Computed values

According to r²SCAN, ScNb4Ru5 (P4/mmm) has an electronic DOS at the Fermi energy of 0.92 per eV per atom.
At the r2SCAN+rVV10 level, Tl3Cr2SbSe6 (C2/m) shows a μ_Cr of 2.98 μ_B.
According to r²SCAN, Ca4MgSn3 (I4/mcm) has a lightness (L*) of 76, a CIELAB a* (+ red, − green) of -3, a b* of 1 and a CIELAB chroma C* of 4.
According to r2SCAN+U+rVV10, Tl4MnI7 (P21/m) has an electronic DOS at the Fermi energy of 0.26 per eV per atom.
At the r2SCAN shifted to the HSE06 gap level, Mn4Si7 (P-4c2) shows a long-wavelength refractive index of 4.75, an electronic contribution to the dielectric constant of 22.6, a refractive index at 589 nm of 4.45, a double refraction at long wavelengths of 0.515, a refractive-index anisotropy at 589 nm of 1.433 and an E_onset (direct absorption, α = 1/μm) of 1.38 eV.
At the r²SCAN level, Sc8Ni2Ir (C2/m) shows a plasma energy ħω_p of 1.82 eV, a root-mean-square Fermi velocity of 1.77 ×10⁵ m/s, a ρλ of 29.1 ×10⁻¹⁶ Ω m², a lowest plasma frequency ωp of 1.31 eV, a Drude plasma energy (maximum over directions) of 2.28 eV and a ρλ product along the best axis of 18.9 ×10⁻¹⁶ Ω m².
According to r²SCAN, Sc6Zr3In (P21/m) has a plasma energy ħω_p of 1.79 eV, a root-mean-square Fermi velocity of 1.91 ×10⁵ m/s, a ρλ of 32.4 ×10⁻¹⁶ Ω m², a lowest plasma frequency ωp of 0.95 eV, a Drude plasma energy (maximum over directions) of 2.72 eV and a ρλ product along the best axis of 14.9 ×10⁻¹⁶ Ω m².
According to r²SCAN, V2CrIr2CuAl2 (P-4m2) has a highest NQR transition frequency for Al of 0.931 MHz.
At the r²SCAN level, Rb2NbF7 (C2/c) shows an electric field gradient (EFG) Vzz at rubidium nuclei of 4.69 ×10²¹ V/m², an EFG asymmetry (Rb) of 0.71, an absolute value of the nuclear quadrupole coupling constant of rubidium of 15.2 MHz, a highest NQR transition frequency for Rb of 8.19 MHz, an electric field gradient (EFG) Vzz at niobium nuclei of -7.37 ×10²¹ V/m² and an EFG asymmetry (Nb) of 0.99.
According to r²SCAN, AgCuIn10S16 (P-4m2) has a hydrostatic pressure coefficient of the energy gap of 73.2 meV/GPa, a calculated volume deformation potential of the band gap aV of -5.44 eV and a modulus of hydrostatic compression of 74.3 GPa.
According to r²SCAN, TaFeAl (Imma) has a DOS at the Fermi level (SOC included) of 0.49 per eV per atom and a cohesive energy Ec including the spin-orbit interaction of 5.55 eV/atom.
At the r2SCAN shifted to the HSE06 gap level, Bi2O3 (P-3m1) shows a long-wavelength refractive index of 2.69, an electronic contribution to the dielectric constant of 7.23, a refractive index at 589 nm of 2.92, a double refraction at long wavelengths of 0.038, a refractive-index anisotropy at 589 nm of 0.035 and an E_onset (direct absorption, α = 1/μm) of 2.44 eV. In the lab, Bi2O3 (P21/c) shows a refractive index of 2.45 (at 589 nm).